formula; case; functional; remark; result
bare Cu(111); "reaction [C7H8N]* + HfCl4 → Cl* + [C7H8N]HfCl3 at a full inhibitor layer of p-toluidine (bound by toluidine → C7H8N* + ½ H2; 4.0 per nm²), 1.48 nm² cell"; r2SCAN+rVV10; -; "reacting Hf–N bond distance at the saddle point 2.93 Å; reacting Hf–Cl bond distance at the saddle point 2.50 Å; reacting Cl–Cu bond distance at the saddle point 3.38 Å; reacting N–Cu bond distance at the saddle point 2.08 Å"
bare W(110) surface; "reaction Hf(NMe2)4 → Hf(NMe2)3* + NMe2* (Hf(NMe2)4 = tetrakis(dimethylamido)hafnium) at a full inhibitor layer of dichlorodimethylsilane (bound by SiMe2Cl2 → SiC2H6* + 2 Cl*; 2.0 per nm²), 1.48 nm² cell"; r2SCAN+rVV10; the inhibitors move aside, over an unknown barrier; "reacting Hf–N bond distance at the saddle point 2.58 Å; reacting N–W bond distance at the saddle point 2.20 Å"